formula	space group	method	incompressibility [GPa]
monoclinic InGa3AlSb5	No. 8	PET-MAD-S 1.6 (machine-learned potential)	47
rhombohedral Pd2Cu3Ni2	No. 160	SevenNet-0 (machine-learned potential)	170